gallium antimonide (GaSb), Ta at an interstitial site (Ta_i) / DD-RSH-CAM (remark: a lower state may be missing; a charge may not be stable; this method missed its lab check) / lowest stable charge -1 e
zinc-blende Si0.5Ge0.5, Pt-for-Si substitution (PtSi), an ordered alloy, net spin 1 μB at charge -1 and 0 μB at charge -2 / HISS (remark: the same atoms are lower as another defect; the spin is unsure; such values missed their lab check) / emission width at 0 K (hole capture at charge -2) 0.11 eV
AlN (wurtzite), Sc content 41.7% of cation sites, (0001) film at +1% biaxial strain, one quasi-random Al28Sc20N48 cell, lowest unconstrained path found for polarization reversal in 48 formula units / DFT (PBEsol) (remark: not checked against measurements) / switching barrier 37.4 meV per formula unit
H2S adsorbed on bare α-Al2O3(1-102), coverage 0.82 per nm², intact / r2SCAN+rVV10 (remark: not checked against measurements; at best metastable, as a reacted form is lower in r2SCAN+rVV10) / adsorption energy (negative if bound) -0.83 eV